ZnEt2 adsorbed on hydroxylated α-Al2O3(1-102), with 4.1 terminal OH and 4.1 bridging OH per nm², non-dissociative adsorption, θ = 0.82 nm⁻²
functional: r2SCAN+rVV10
shortest bond from adsorbate Zn to surface O: 2.12 Å
shortest bond from adsorbate C to surface Al: 2.11 Å
largest change in d(Zn–C) from the free to the adsorbed molecule: 0.291 Å
largest change in d(C–H) from the free to the adsorbed molecule: 0.013 Å